At the r2SCAN+rVV10 with HSE06 band edges level, hexagonal C(0001) on tetragonal BaO2(110) (remark: this method failed a lab check: a barrier's change between two metals on one substrate) shows an electron Schottky barrier of 2.73 eV and a hole Schottky barrier of 1.13 eV.
At the r2SCAN+rVV10 with HSE06 band edges level, P63/mmc Ti(10-10) on C2/c Lu2SiO5(20-1) (remark: this method failed a lab check: a barrier's change between two metals on one substrate) shows an electron Schottky barrier of 1.68 eV and a hole Schottky barrier of 4.84 eV.
According to r2SCAN+rVV10 with HSE06 band edges, a HfS3/PbI2 heterobilayer has a CBO (HfS3 relative to PbI2) of -0.378 eV.
According to r2SCAN+rVV10 with HSE06 band edges, hexagonal WN(0001) on monoclinic TiS3(001) (remark: this method failed a lab check: a barrier's change between two metals on one substrate) has an electron Schottky barrier of 0.0214 eV and a hole Schottky barrier of 1.06 eV.
According to r2SCAN+rVV10 with HSE06 band edges, NaCl-type LiI(111) on a rhombohedral B(10-11) substrate has a VBO (LiI relative to B) of -1.99 eV and a CBO (LiI relative to B) of 0.920 eV.
According to r2SCAN+rVV10, tetragonal BaCu2O2(001) with a B3 BeTe(100) overlayer, fit 2 has a work of separation (WoS) of 1.85 J/m^2, a smallest cross-interface atomic separation of 1.49 Å and an interfacial dipole of 2.15 eV.
At the DFT (r2SCAN) level, rhombohedral Co3Fe3Si2 (R3m) shows a calculated density of 7.66 g/cm^3, an energy relative to the most stable decomposition products of -2 meV per atom, a cohesive energy of the solid of 5.07 eV per atom and a N(EF) of 0.18 per eV per atom.
According to r2SCAN+rVV10 with HSE06 band edges, hexagonal In2Se3(10-10) on a rhombohedral KErS2(0001) substrate (remark: 4f levels left out) has a VBO (In2Se3 relative to KErS2) of 0.192 eV and a CBO (In2Se3 relative to KErS2) of -1.14 eV.